{"formula": "rutile zinc fluoride", "case": "neutral Zn-site vacancy, supercell of 24 atoms", "xc": "r2SCAN+D3(BJ)", "total magnetization of the cell [μB]": 2, "maximum local spin moment [μB]": 0.181}
{"formula": "monoclinic TiGeN2O", "sg": "Cm", "case": "substitutional C impurity at the N site (4-fold site), 8.33% C doping", "xc": "r2SCAN", "total magnetization of the cell [μB]": 1, "maximum local spin moment [μB]": 0.345}
{"formula": "wurtzite silicon carbide", "case": "substitutional Al impurity at the Si site, 25% Al-doped, under -0.5% (0001) epitaxial strain", "xc": "HSE06", "remark": "doubtful", "total magnetization of the cell [μB]": 0.280, "maximum local spin moment [μB]": 0.130}
{"formula": "cubic SrTiO3", "sg": "Pm-3m", "case": "neutral Ti vacancy, 40-atom cell", "xc": "PBEsol", "remark": "doubtful: the moment doesn't fit the electron count, so bands are partly filled on this k-mesh", "total magnetization of the cell [μB]": 3.333, "maximum local spin moment [μB]": 0.371}
{"formula": "cubic Al4SbAs3", "sg": "P-43m", "case": "neutral Al antisite on the As site, supercell of 32 atoms", "xc": "PBEsol+D3(BJ)", "remark": "doubtful: the moment doesn't fit the electron count, so bands are partly filled on this k-mesh", "total magnetization of the cell [μB]": 1.5, "maximum local spin moment [μB]": 0.429}
{"formula": "LiF", "sg": "Fm-3m", "case": "Se substituting for F, 1 in 16", "xc": "PBEsol", "total magnetization of the cell [μB]": 0.999, "maximum local spin moment [μB]": 0.486}
{"formula": "α-quartz silica", "sg": "P3221", "case": "substitutional N impurity at the O site, 16.7% N doping", "xc": "LDA", "total magnetization of the cell [μB]": 1, "maximum local spin moment [μB]": 0.866}
{"formula": "YScGaN3", "sg": "P3m1", "case": "Ge substituting for N (next to 3 Ga and 3 Sc), 1 in 12", "xc": "PBE", "remark": "doubtful", "total magnetization of the cell [μB]": 0.242, "maximum local spin moment [μB]": 0.041}
{"formula": "trigonal W4S7Se", "sg": "P3m1", "case": "substitutional Cl impurity at the S site (site 2 of 7), 3.57% Cl doping", "xc": "HSEsol", "remark": "doubtful", "total magnetization of the cell [μB]": 1}
{"formula": "hexagonal Sn2RbAsBr2", "sg": "P-6m2", "case": "substitutional Se impurity at the Br site, substituted fraction x = 1/8", "xc": "PBEsol", "remark": "doubtful: the moment doesn't fit the electron count, so bands are partly filled on this k-mesh", "total magnetization of the cell [μB]": 0.704, "maximum local spin moment [μB]": 0.040}
{"formula": "rhombohedral HfMg2SiO6", "sg": "R3", "case": "substitutional Sb impurity at the Hf site, substituted fraction x = 1/4", "xc": "vdW-DF-cx", "total magnetization of the cell [μB]": 0.999, "maximum local spin moment [μB]": 0.280}
{"formula": "orthorhombic Cd8S7Se", "sg": "Cmmm", "case": "substitutional P impurity at the S site (site 2 of 3), 7.14% P doping", "xc": "LDA", "remark": "doubtful: the moment doesn't fit the electron count, so bands are partly filled on this k-mesh", "total magnetization of the cell [μB]": 0.531, "maximum local spin moment [μB]": 0.169}
{"formula": "Y4AsO4Cl", "sg": "P2/m", "case": "neutral Y vacancy (site 2 of 2), 30-atom cell", "xc": "r2SCAN", "total magnetization of the cell [μB]": 1, "maximum local spin moment [μB]": 0.205}
{"formula": "rhombohedral BiFeO3", "sg": "R3c", "case": "Cd substituting for Fe, 1 in 6", "xc": "vdW-DF2", "total magnetization of the cell [μB]": 4, "maximum local spin moment [μB]": 3.834}
{"formula": "In3Al5P8", "sg": "Cm", "case": "Ge substituting for P (site 8 of 8), 1 in 16", "xc": "PBEsol", "remark": "doubtful", "total magnetization of the cell [μB]": 0.333, "maximum local spin moment [μB]": 0.052}
{"formula": "Zn2Sn3O8", "sg": "P63mc", "case": "N substituting for O (next to 3 Sn), 1 in 16", "xc": "LDA", "total magnetization of the cell [μB]": 1, "maximum local spin moment [μB]": 0.691}